{"compound": "Sn6Si3Ge", "space_group": "R3m", "system": "at 6 GPa", "method": "r2SCAN", "volume change [%]": -8.386}
{"compound": "tetragonal BaGeP2", "space_group": "I-42d, tetragonal", "method": "PBEsol", "orientationally averaged effective hole mass (harmonic average) [mₑ]": 0.343, "G_VRH [GPa]": 23.75, "VRH-averaged elastic modulus E [GPa]": 61.68, "second-order elastic constant C11 [GPa]": 111.0, "second-order elastic constant C12 [GPa]": 55.29}
{"compound": "hexagonal Ru5Cu", "space_group": "P-62m, hexagonal", "system": "using the Ru5Pt cell parameters", "method": "PBEsol", "calculated energy band gap [eV]": 0.00}
{"compound": "tetragonal ordered CdSe0.25Te0.75", "space_group": "P4/mmm, tetragonal", "method": "r2SCAN", "D_calc [g cm⁻³]": 7.024, "mean NN distance [Å]": 2.916, "lattice parameter a [Å]": 4.232, "unit-cell edge length c [Å]": 12.03, "average distance from the Cd site to its 6 nearest neighbors [Å]": 2.998}
{"compound": "wolframite-type InVO4", "space_group": "P2/c, monoclinic", "system": "(001)-plane biaxial strain: +1.5%", "method": "PBEsol+DMFT", "highest long-lived on-site d-electron moment in the paramagnetic (PM) phase [μ_B]": 0.046, "largest instantaneous d-electron local moment [μ_B]": 1.455}
{"compound": "rhombohedral RbCO3", "space_group": "R-3c, rhombohedral", "method": "PBEsol", "compression modulus [GPa]": 15}
{"compound": "KRbMgZn2Se4", "space_group": "Cm", "method": "AM05", "remark": "doubtful: it includes the strain energy of another functional's geometry", "E_f [eV atom⁻¹]": -0.98}
{"compound": "orthorhombic VWCuPt", "space_group": "Pmmm, orthorhombic", "method": "HSE12s", "calculated energy band gap [eV]": 0.00}